Simulation summary

| Crystal | Symmetry | Case | measured | Method | Remark | Result |
|---|---|---|---|---|---|---|
| orthorhombic HfTi2Ni3Sn3 | Imm2 | - | - | PBEsol | - | hole effective mass (harmonic mean over directions) 0.811 m0 |
| cubic nickel disilicide (NiSi2) | Fm-3m | (110) surface plane, 5.8 Å film | - | PBE | - | average nearest-neighbor distance 2.337 Å; slab thickness d between the centres of the outermost atoms 3.971 Å; shortest nearest-neighbor distance 2.315 Å |
| monoclinic CrMnB8(100) slab | C2/m | 5.4 Å film | - | PBE | - | electronic DOS in a window of about ±0.2 eV centered on the Fermi energy 0.457 states/eV per atom; spin polarisation near the Fermi level -13.57 %; maximum site-projected spin moment 1.134 μB |
| hexagonal InGaSe2 | P63mc | 2D sheet, 3 layers | - | HSEsol | doubtful | E_vac − E_CBM 4.2 eV |
| cubic cobalt monogermanide (CoGe) | Pm-3m | - | CoGe (Ni3Sn4 type, C2/m): density 8.24 g/cm³ (pycnometric) | PBEsol | - | lattice parameter a 2.883 Å; density 9.120 g/cm3; average nearest-neighbor distance 2.496 Å; shortest nearest-neighbor distance 2.496 Å |
| GeSiN2O | Cm | - | - | PBE | - | volume 13 A^3/atom |
| Ni3Au2Ag3Sn4 | P2/m | - | - | MACE-MPA-0 (machine-learned potential) | doubtful: it relaxed to a cell whose proportions differ from the given one's by over 8% | volume 18 A^3/atom |
| tetragonal Zr2Au(100) slab | I4/mmm | 8.3 Å film | - | WC | - | electronic DOS in a window of about ±0.2 eV centered on the Fermi energy 1.051 states/eV per atom |
| Cd4Se3Te | P3m1 | Al substituting for Cd (site 2 of 4), 1 in 16 | - | r2SCAN | - | substitution energy E_sub 0.5 eV |
| monoclinic GeCSi6 | Cm | - | - | r2SCAN | - | volume 18 A^3/atom |
| monoclinic SiCO4 | P21 | - | - | WC | - | computed largest energy gap near the Fermi level 6.266 eV; computed E_LUMO − E_HOMO 6.266 eV |
| Bi2SSeTe | R3m | sheet, 1 layer | - | PET-OMat-S+D3(BJ) (machine-learned potential) | - | formation energy from the elements -0.3 eV/atom |
| rhombohedral NiO8ICl | R3 | 2D sheet, 1 layer | - | r²SCAN+rVV10 | doubtful | VBM depth below vacuum 8.6 eV |
| trigonal InGaN2(11-20) slab | P3m1 | 8.5 Å film | - | PBE | - | E_vac − E_CBM 4.7 eV |
| Sn3PbS4 | Pm-3m | - | - | r2SCAN | - | formation energy from the elements -0.5 eV/atom |
| RuIr | R-3m | In substituting for Ir, 1 in 16 | - | r2SCAN | - | electronic DOS in a window of about ±0.4 eV centered on the Fermi energy 0.925 states/eV per atom |